Computed values

Task: estimate the GGA-PBEsol result for CaBGeC (P4/nmm).
Answer: density 3.795 g/cm³, mean distance to the nearest neighbour 1.942 Å, lattice constant a 3.748 Å, lattice constant c 8.441 Å and mean distance from the C site to its first shell of neighbours 1.434 Å

Task: estimate the GGA-PBE result for WZrGe2 (P-6m2).
Answer: density 9.277 g/cm³, mean distance to the nearest neighbour 2.592 Å, lattice constant a 3.961 Å, lattice constant c 5.536 Å and mean distance from the Ge site to its 7 nearest neighbours 2.652 Å

Task: estimate the GGA-PBE result for FeTiLa2O6 (Fm-3m).
Answer: density 6.392 g/cm³, mean distance to the nearest neighbour 2.123 Å, lattice constant a 7.917 Å and mean distance from the Ti site to its 6 nearest neighbours 1.946 Å

Task: estimate the GGA-PBEsol result for Na3AuH4O4 (Cm).
Answer: density 4.491 g/cm³, mean distance to the nearest neighbour 1.427 Å, lattice constant a 11.02 Å, lattice constant b 6.610 Å, lattice constant c 3.576 Å and β of the conventional cell 108.5 °